Simulation summary

r2SCAN predicts that HfNbSn (space group I4mm) has a plasma energy ħω_p of 2.23 eV, an rms Fermi velocity ⟨v_F²⟩^(1/2) of 2.75 ×10⁵ m/s, an electrical resistivity times electron MFP of 28.7 ×10⁻¹⁶ Ω m², a lowest plasma frequency ω_p of 1.55 eV, an ω_p,max of 2.51 eV and a ρλ along the most favorable axis of 22.9 ×10⁻¹⁶ Ω m².
r²SCAN+rVV10 predicts that InRbTe3Yb (space group Cmcm) has a plasma energy ħω_p of 1.17 eV, an rms Fermi velocity ⟨v_F²⟩^(1/2) of 1.71 ×10⁵ m/s, an electrical resistivity times electron MFP of 121 ×10⁻¹⁶ Ω m², a lowest plasma frequency ω_p of 0.18 eV, an ω_p,max of 1.79 eV and a ρλ along the most favorable axis of 52.0 ×10⁻¹⁶ Ω m².
r2SCAN gives Ca2Pd6P3 (space group P-62m) a plasma energy ħω_p of 2.97 eV, an rms Fermi velocity ⟨v_F²⟩^(1/2) of 4.90 ×10⁵ m/s, an electrical resistivity times electron MFP of 28.4 ×10⁻¹⁶ Ω m², a lowest plasma frequency ω_p of 2.63 eV, an ω_p,max of 3.55 eV and a ρλ along the most favorable axis of 19.5 ×10⁻¹⁶ Ω m².
r2SCAN gives Sr2Pd6ZnAs (space group C2/m) a plasma energy ħω_p of 2.62 eV, an rms Fermi velocity ⟨v_F²⟩^(1/2) of 4.14 ×10⁵ m/s, an electrical resistivity times electron MFP of 32.9 ×10⁻¹⁶ Ω m², a lowest plasma frequency ω_p of 1.72 eV, an ω_p,max of 2.98 eV and a ρλ along the most favorable axis of 25.4 ×10⁻¹⁶ Ω m².
r2SCAN gives GaPd2Sr8 (space group Cm) a plasma energy ħω_p of 1.30 eV, an rms Fermi velocity ⟨v_F²⟩^(1/2) of 2.29 ×10⁵ m/s, an electrical resistivity times electron MFP of 74.1 ×10⁻¹⁶ Ω m², a lowest plasma frequency ω_p of 1.27 eV, an ω_p,max of 1.34 eV and a ρλ along the most favorable axis of 70.1 ×10⁻¹⁶ Ω m².
r2SCAN gives Au5Cu6In (space group Cmmm) a plasma energy ħω_p of 7.59 eV, an rms Fermi velocity ⟨v_F²⟩^(1/2) of 10.7 ×10⁵ m/s, an electrical resistivity times electron MFP of 9.40 ×10⁻¹⁶ Ω m², a lowest plasma frequency ω_p of 7.35 eV, an ω_p,max of 7.72 eV and a ρλ along the most favorable axis of 9.05 ×10⁻¹⁶ Ω m².
r²SCAN+rVV10 gives Au2InTe4 (space group I41/amd) a plasma energy ħω_p of 3.14 eV, an rms Fermi velocity ⟨v_F²⟩^(1/2) of 5.92 ×10⁵ m/s, an electrical resistivity times electron MFP of 30.1 ×10⁻¹⁶ Ω m², a lowest plasma frequency ω_p of 1.28 eV, an ω_p,max of 3.73 eV and a ρλ along the most favorable axis of 21.0 ×10⁻¹⁶ Ω m².
r2SCAN predicts that La2Mg4NiRh (space group Amm2) has a plasma energy ħω_p of 3.29 eV, an rms Fermi velocity ⟨v_F²⟩^(1/2) of 3.88 ×10⁵ m/s, an electrical resistivity times electron MFP of 18.6 ×10⁻¹⁶ Ω m², a lowest plasma frequency ω_p of 2.50 eV, an ω_p,max of 3.95 eV and a ρλ along the most favorable axis of 13.0 ×10⁻¹⁶ Ω m².
r2SCAN predicts that Co2CuIrZr8 (space group C222) has a plasma energy ħω_p of 2.28 eV, an rms Fermi velocity ⟨v_F²⟩^(1/2) of 1.94 ×10⁵ m/s, an electrical resistivity times electron MFP of 20.1 ×10⁻¹⁶ Ω m², a lowest plasma frequency ω_p of 2.04 eV, an ω_p,max of 2.43 eV and a ρλ along the most favorable axis of 17.5 ×10⁻¹⁶ Ω m².
r2SCAN predicts that Ge3Nd2Zn6 (space group P-62m) has a plasma energy ħω_p of 1.80 eV, an rms Fermi velocity ⟨v_F²⟩^(1/2) of 4.25 ×10⁵ m/s, an electrical resistivity times electron MFP of 70.8 ×10⁻¹⁶ Ω m², a lowest plasma frequency ω_p of 1.64 eV, an ω_p,max of 2.07 eV and a ρλ along the most favorable axis of 56.7 ×10⁻¹⁶ Ω m².
r2SCAN gives Ni9Sn2W (space group P4/mmm) a plasma energy ħω_p of 2.55 eV, an rms Fermi velocity ⟨v_F²⟩^(1/2) of 1.81 ×10⁵ m/s, an electrical resistivity times electron MFP of 15.1 ×10⁻¹⁶ Ω m², a lowest plasma frequency ω_p of 2.08 eV, an ω_p,max of 2.76 eV and a ρλ along the most favorable axis of 13.0 ×10⁻¹⁶ Ω m².
r2SCAN predicts that Ag5Zn4 (space group I4/mmm) has a plasma energy ħω_p of 8.23 eV, an rms Fermi velocity ⟨v_F²⟩^(1/2) of 12.9 ×10⁵ m/s, an electrical resistivity times electron MFP of 9.52 ×10⁻¹⁶ Ω m², a lowest plasma frequency ω_p of 8.01 eV, an ω_p,max of 8.66 eV and a ρλ along the most favorable axis of 8.83 ×10⁻¹⁶ Ω m².
r2SCAN predicts that Co5Ga6 (space group Immm) has a plasma energy ħω_p of 2.90 eV, an rms Fermi velocity ⟨v_F²⟩^(1/2) of 3.16 ×10⁵ m/s, an electrical resistivity times electron MFP of 20.9 ×10⁻¹⁶ Ω m², a lowest plasma frequency ω_p of 2.82 eV, an ω_p,max of 3.00 eV and a ρλ along the most favorable axis of 19.7 ×10⁻¹⁶ Ω m².
r2SCAN gives Ga4Ir5Zn (space group P4/mmm) a plasma energy ħω_p of 4.81 eV, an rms Fermi velocity ⟨v_F²⟩^(1/2) of 9.13 ×10⁵ m/s, an electrical resistivity times electron MFP of 21.0 ×10⁻¹⁶ Ω m², a lowest plasma frequency ω_p of 4.51 eV, an ω_p,max of 4.96 eV and a ρλ along the most favorable axis of 19.4 ×10⁻¹⁶ Ω m².
r2SCAN gives TbFe2B2 (space group I4/mmm) a plasma energy ħω_p of 3.26 eV, an rms Fermi velocity ⟨v_F²⟩^(1/2) of 3.45 ×10⁵ m/s, an electrical resistivity times electron MFP of 17.0 ×10⁻¹⁶ Ω m², a lowest plasma frequency ω_p of 2.65 eV, an ω_p,max of 3.53 eV and a ρλ along the most favorable axis of 14.6 ×10⁻¹⁶ Ω m².
r2SCAN gives AgMg3Zn2 (space group P4/mmm) a plasma energy ħω_p of 7.60 eV, an rms Fermi velocity ⟨v_F²⟩^(1/2) of 12.2 ×10⁵ m/s, an electrical resistivity times electron MFP of 10.8 ×10⁻¹⁶ Ω m², a lowest plasma frequency ω_p of 7.31 eV, an ω_p,max of 7.75 eV and a ρλ along the most favorable axis of 10.4 ×10⁻¹⁶ Ω m².
r2SCAN predicts that CuGa2LaRu (space group P4/nmm) has a plasma energy ħω_p of 4.24 eV, an rms Fermi velocity ⟨v_F²⟩^(1/2) of 4.72 ×10⁵ m/s, an electrical resistivity times electron MFP of 14.3 ×10⁻¹⁶ Ω m², a lowest plasma frequency ω_p of 3.56 eV, an ω_p,max of 4.54 eV and a ρλ along the most favorable axis of 12.4 ×10⁻¹⁶ Ω m².
r2SCAN gives Fe3Pd2Pt2 (space group C2/m) a plasma energy ħω_p of 4.77 eV, an rms Fermi velocity ⟨v_F²⟩^(1/2) of 4.39 ×10⁵ m/s, an electrical resistivity times electron MFP of 12.7 ×10⁻¹⁶ Ω m², a lowest plasma frequency ω_p of 4.65 eV, an ω_p,max of 4.89 eV and a ρλ along the most favorable axis of 10.8 ×10⁻¹⁶ Ω m².
r2SCAN gives V4Mo2Ga3C3 (space group C2/c) a plasma energy ħω_p of 3.41 eV, an rms Fermi velocity ⟨v_F²⟩^(1/2) of 3.23 ×10⁵ m/s, an electrical resistivity times electron MFP of 14.9 ×10⁻¹⁶ Ω m², a lowest plasma frequency ω_p of 1.99 eV, an ω_p,max of 3.95 eV and a ρλ along the most favorable axis of 11.5 ×10⁻¹⁶ Ω m².
r2SCAN gives MnNiAs (space group F-43m) a plasma energy ħω_p of 4.95 eV, an rms Fermi velocity ⟨v_F²⟩^(1/2) of 6.88 ×10⁵ m/s, an electrical resistivity times electron MFP of 14.4 ×10⁻¹⁶ Ω m² and a transport spin polarization of 97 %.
r2SCAN gives Ga2RhTi5 (space group I4/mmm) a plasma energy ħω_p of 2.12 eV, an rms Fermi velocity ⟨v_F²⟩^(1/2) of 2.08 ×10⁵ m/s, an electrical resistivity times electron MFP of 23.6 ×10⁻¹⁶ Ω m², a lowest plasma frequency ω_p of 2.11 eV, an ω_p,max of 2.15 eV and a ρλ along the most favorable axis of 23.2 ×10⁻¹⁶ Ω m².
r2SCAN gives CaGe2PdPt (space group P4/nmm) a plasma energy ħω_p of 4.94 eV, an rms Fermi velocity ⟨v_F²⟩^(1/2) of 6.39 ×10⁵ m/s, an electrical resistivity times electron MFP of 13.2 ×10⁻¹⁶ Ω m², a lowest plasma frequency ω_p of 3.04 eV, an ω_p,max of 5.66 eV and a ρλ along the most favorable axis of 9.93 ×10⁻¹⁶ Ω m².
r2SCAN predicts that As4Ca2Ir3Pd (space group P-4m2) has a plasma energy ħω_p of 3.82 eV, an rms Fermi velocity ⟨v_F²⟩^(1/2) of 5.20 ×10⁵ m/s, an electrical resistivity times electron MFP of 18.0 ×10⁻¹⁶ Ω m², a lowest plasma frequency ω_p of 2.14 eV, an ω_p,max of 4.43 eV and a ρλ along the most favorable axis of 13.5 ×10⁻¹⁶ Ω m².
r2SCAN predicts that CrMg3Rh4 (space group P4/mmm) has a plasma energy ħω_p of 4.63 eV, an rms Fermi velocity ⟨v_F²⟩^(1/2) of 5.06 ×10⁵ m/s, an electrical resistivity times electron MFP of 12.2 ×10⁻¹⁶ Ω m², a lowest plasma frequency ω_p of 4.12 eV, an ω_p,max of 4.86 eV and a ρλ along the most favorable axis of 11.0 ×10⁻¹⁶ Ω m².
r2SCAN predicts that Ga3InPd4Sr2 (space group P-4m2) has a plasma energy ħω_p of 4.82 eV, an rms Fermi velocity ⟨v_F²⟩^(1/2) of 6.14 ×10⁵ m/s, an electrical resistivity times electron MFP of 13.7 ×10⁻¹⁶ Ω m², a lowest plasma frequency ω_p of 3.78 eV, an ω_p,max of 5.27 eV and a ρλ along the most favorable axis of 11.1 ×10⁻¹⁶ Ω m².
r2SCAN predicts that Zr3Zn2Al (space group Cmmm) has a plasma energy ħω_p of 3.15 eV, an rms Fermi velocity ⟨v_F²⟩^(1/2) of 3.64 ×10⁵ m/s, an electrical resistivity times electron MFP of 19.2 ×10⁻¹⁶ Ω m², a lowest plasma frequency ω_p of 2.35 eV, an ω_p,max of 4.04 eV and a ρλ along the most favorable axis of 12.6 ×10⁻¹⁶ Ω m².
r2SCAN predicts that CSn2Ti4 (space group I4/mmm) has a plasma energy ħω_p of 1.96 eV, an rms Fermi velocity ⟨v_F²⟩^(1/2) of 2.51 ×10⁵ m/s, an electrical resistivity times electron MFP of 34.4 ×10⁻¹⁶ Ω m², a lowest plasma frequency ω_p of 1.39 eV, an ω_p,max of 2.19 eV and a ρλ along the most favorable axis of 28.2 ×10⁻¹⁶ Ω m².
r²SCAN+rVV10 predicts that InOSr3 (space group P63/mmc) has a plasma energy ħω_p of 2.04 eV, an rms Fermi velocity ⟨v_F²⟩^(1/2) of 3.36 ×10⁵ m/s, an electrical resistivity times electron MFP of 42.9 ×10⁻¹⁶ Ω m², a lowest plasma frequency ω_p of 1.81 eV, an ω_p,max of 2.45 eV and a ρλ along the most favorable axis of 31.4 ×10⁻¹⁶ Ω m².
r2SCAN gives B4Cr2Nb (space group Immm) a plasma energy ħω_p of 3.54 eV, an rms Fermi velocity ⟨v_F²⟩^(1/2) of 3.34 ×10⁵ m/s, an electrical resistivity times electron MFP of 14.4 ×10⁻¹⁶ Ω m², a lowest plasma frequency ω_p of 2.38 eV, an ω_p,max of 4.34 eV and a ρλ along the most favorable axis of 10.1 ×10⁻¹⁶ Ω m².
r²SCAN+U gives MoO2Te (space group P-1) a plasma energy ħω_p of 4.34 eV, an rms Fermi velocity ⟨v_F²⟩^(1/2) of 7.36 ×10⁵ m/s, an electrical resistivity times electron MFP of 22.2 ×10⁻¹⁶ Ω m², a lowest plasma frequency ω_p of 1.69 eV, an ω_p,max of 5.85 eV and a ρλ along the most favorable axis of 13.3 ×10⁻¹⁶ Ω m².
r2SCAN predicts that Pd5SbTe (space group P4/mmm) has a plasma energy ħω_p of 5.27 eV, an rms Fermi velocity ⟨v_F²⟩^(1/2) of 5.57 ×10⁵ m/s, an electrical resistivity times electron MFP of 10.4 ×10⁻¹⁶ Ω m², a lowest plasma frequency ω_p of 4.78 eV, an ω_p,max of 5.50 eV and a ρλ along the most favorable axis of 9.43 ×10⁻¹⁶ Ω m².
r2SCAN gives Co5MnZn2 (space group I4/mmm) a plasma energy ħω_p of 3.60 eV, an rms Fermi velocity ⟨v_F²⟩^(1/2) of 3.60 ×10⁵ m/s, an electrical resistivity times electron MFP of 14.9 ×10⁻¹⁶ Ω m², a lowest plasma frequency ω_p of 2.36 eV, an ω_p,max of 4.08 eV and a ρλ along the most favorable axis of 11.5 ×10⁻¹⁶ Ω m².